Calculations on β-phase Ga<sub>2</sub>O<sub>3</sub> (C2/m) at a doping level of 1.6×10²¹ cm⁻³ (Ti substituting for 4.17% of the Ga atoms) (periodic supercell, dopant charge state q = 0, site next to 6 O, undoped r2SCAN cell parameters, site point group m, SOC not included) with HSE06 on r²SCAN geometries (remark: not checked against measurements) yield a share of the conduction band edge on Ti of 0.6 % and a spin splitting of the conduction band edge (minority minus majority) of 0.005 eV.